First-principles data

low-density amorphous InGaZnO4 (4.75 g/cm³), O atom (bonded to 2 In and 1 Zn; 3.85 Å from the defect) at interstitial H (charge -1; as H on metal; nearest metals In at 1.8 Å, Ga at 2.7 Å, Zn at 2.8 Å, Ga at 3.1 Å and In at 3.3 Å) by LAK on r2SCAN geometries (remark: such values missed their lab check; a learned potential made the glass; usually not the lowest form at this charge) => oxygen-17 quadrupolar coupling C_Q 4.93 MHz